Calculated properties

At the PET-OMAD-S (machine-learned potential) level, tetragonal MoGeSi (I4mm, tetragonal) shows a lowest zone-centre optic mode frequency (negative when imaginary) of 199.6 1/cm.
At the PBE+D3(BJ) level, rhombohedral InAl₂GaO₆ (R3, rhombohedral) (remark: doubtful: it includes the strain energy of another functional's geometry) shows a formation energy from the elements of -2.36 eV per atom.